Calculated properties

crystal & symmetry & case & functional & remark & result \\
\hline
AgInBr2I2 & P1 & - & GGA-PBEsol & - & orientationally averaged electronic relative permittivity ε$_{r}$,∞ 4.233; zero-frequency electronic refractive index (directional average) 2.057 \\
AgCl$_{6}$NaPbSn & #146 & - & DFT-LDA & doubtful & orientationally averaged electronic relative permittivity ε$_{r}$,∞ 4.059; zero-frequency electronic refractive index (directional average) 2.015; birefringence Δn (n$_{e}$ − n$_{o}$) -0.040 \\
Zn2Pb3SeSTe3 & Cm, No. 8 & - & GGA-PBEsol & doubtful & orientationally averaged electronic relative permittivity ε$_{r}$,∞ 13.18; zero-frequency electronic refractive index (directional average) 3.630 \\
Ag$_{4}$BrCl$_{3}$ & #121 & [001] axis strained by +1.5%, remaining dimensions unchanged & GGA-PBEsol & doubtful & orientationally averaged electronic relative permittivity ε$_{r}$,∞ 4.364; zero-frequency electronic refractive index (directional average) 2.089 \\